When Re6CoNi in P-6m2 (on the lattice of Cu6CoNi) is calculated with SCAN, the density of states within about 0.2 eV of the Fermi level is 0.721 states/eV per atom.
When rhombohedral SnIn<sub>2</sub>Pd<sub>4</sub>Ca in R-3m is calculated with HSE03, the density of states within about 0.2 eV of the Fermi level is 0.284 states/eV per atom.
When rhombohedral VHfTi<sub>2</sub>N<sub>4</sub> in R3m is calculated with r2SCAN, the density of states within about 0.2 eV of the Fermi level is 0.495 states/eV per atom.
When Ca8Co in Fm-3m (+1.5% uniaxial strain along [110], other dimensions held) is calculated with r2SCAN+rVV10 (remark: doubtful), the density of states within about 0.2 eV of the Fermi level is 0.755 states/eV per atom.